1. Al$_3$AgIn$_4$ (space group P4/mmm): PET-MAD-S 1.6 (machine-learned potential) C$_{44}$ 10.16 GPa, Hill-averaged Poisson ratio 0.435, longitudinal sound velocity v$_l$ (polycrystalline) 3.190 km/s, speed of sound (shear waves, polycrystal) 1.079 km/s, θ$_D$ from the mean sound velocity 133.4 K